compound, space group, system, method, electron affinity [eV], lab value
zinc-blende GaSb, F-43m, "(110) surface, 4.3 Å film", DFT-PBEsol, 3.92, "electron affinity 4.06 eV (single crystal, (110) face, photoelectric threshold minus gap)"